Simulation summary

* MoReTe4 [P-6m2, no. 187]: mBEEF spin polarization P close to the Fermi level 53.24 %, maximum site-projected spin moment 0.781 μB
* MnCu4Cd5 [P4/mmm, no. 123]: GGA-PBEsol (remark: doubtful) spin polarization P close to the Fermi level -23.77 %, E_MCA (positive: easy axis, negative: easy plane) 0.017 meV atom⁻¹, magnetocrystalline anisotropy energy density (positive for an easy axis) 0.177 MJ/m³
* Rh4Fe [R-3m, no. 166], at 12 GPa: TASK (remark: doubtful: the run may have ended in a false, metastable or unconverged electronic or spin state) spin polarization P close to the Fermi level -13.68 %, maximum site-projected spin moment 3.159 μB
* Dy2Pt5Si2 [P4/mmm, no. 123]: r2SCAN meta-GGA spin polarization P close to the Fermi level -67.21 %, maximum site-projected spin moment 4.918 μB
* CoNiB [Aem2], +0.75% biaxial strain in the (100) plane: GGA-PBEsol (remark: doubtful) spin polarization P close to the Fermi level -22.41 %
* UNiGa5 [P4/mmm, no. 123]: HSE06 hybrid DFT (remark: not the ground state) spin polarization P close to the Fermi level -10.59 %, maximum site-projected spin moment 1.932 μB
* FePt6Ni [P4/mmm]: GGA-PBEsol (remark: doubtful) spin polarization P close to the Fermi level -24.23 %
* V2CoNiSi2 [P-4m2, no. 115]: mBEEF (remark: doubtful) spin polarization P close to the Fermi level 89.03 %